| formula | space group | method | remark | magnetic moment per atom [μ_B/atom] |
|---|---|---|---|---|
| CeRh<sub>3</sub> | No. 221 | HSE | - | 0.00 |
| Cr<sub>2</sub>N (dichromium nitride) | No. 162 | r²SCAN-L | in its own antiferromagnetic order | 0.00 |
| rock-salt cerium nitride | - | RPBE | - | 0.23 |
| Cu3Au-type HfRh<sub>3</sub> | - | GGA-PBEsol | - | 0.00 |